1. Nb2WSe2S4 (space group Cm, #8): r2SCAN+rVV10 bulk modulus 52 GPa
2. Sc4Ru2RhSn (space group R-3m, #166): r2SCAN bulk modulus 133 GPa
3. GeSb2Te4 (space group Pbam, #55): r2SCAN+rVV10 bulk modulus 20 GPa
4. Ca2RhZn (space group P21/m, #11): r2SCAN bulk modulus 44 GPa